DFT results

At the HSE06 hybrid DFT level, W3NbMo2Ru3Ni3 (P-1) shows an excess enthalpy over a mechanical mixture of Pmmm WMoRuNi and Pmmm WNbRuNi of -5.108 meV atom⁻¹.